Simulation summary

rVV10 run on In2GeTe4 (space group R-3m, no. 166) finished: volumetric mass density = 6.09 g/cm³, energy above the lowest-energy combination of other phases = 45 meV/atom, density of states at the Fermi level = 0.25 per eV per atom
r2SCAN meta-GGA run on CoFe2Te3 (cobalt iron telluride) (space group Pmmn, no. 59) finished: bulk modulus = 16 GPa